Calculated properties

[DFT (PBEsol)] Pd-Au-In compound Pd3AuIn (Cmcm), (100) surface, 6.9 Å thin film: work function = 4.99 eV
[vdW-DF3-opt2] Zr2NiCu (P21/m), (100) surface, 9.9 Å film: work function = 4.08 eV
[rev-vdW-DF2] MgTaRh2 (I4/mmm), (100) surface, 8.4 Å film: work function = 4.67 eV
[DFT (PBEsol)] La-Pd-Al compound La2PdAl6, (10-10) surface slab, ca. 10 Å thick, in the ordered crystal's own setting: work function = 3.15 eV
[HISS] iron cobalt germanide Fe2Co5Ge (Pbam), (100) surface, 12.2 Å thin film (remark: doubtful): work function = 3.96 eV
[HISS] Pd-Au-Al compound PdAuAl4, (101) surface slab, t_film ≈ 14 Å, surface ∥ parent {111}_cubic, outermost Al → Sn: work function = 4.41 eV
[HSE06 hybrid DFT] HfZrGe2 (Pmc21), (010) surface, 16.0 Å film: work function = 3.82 eV
[r2SCAN meta-GGA] AuCuIn, (001) film, about 14 Å thick (on the ordered crystal's own axes): work function = 4.28 eV
[MS-PBEl] Ir2PtNiAl4 (P4mm), (110) surface, 10.4 Å film: work function = 4.94 eV
[DFT (PBEsol)] Pt-Ni-Ag compound Pt4NiAg (P4/mmm), (101) surface, 8.0 Å thin film: work function = 5.21 eV
[optPBE-vdW] Cr2Te2BrI, Ti substituting for Cr (next to 2 Br and 4 Te) in a sheet, 1 in 12 (remark: doubtful): work function = 5.39 eV
[r2SCAN meta-GGA] strontium gold phosphide SrAuP (Immm), (100) surface, 6.4 Å thin film: work function = 3.57 eV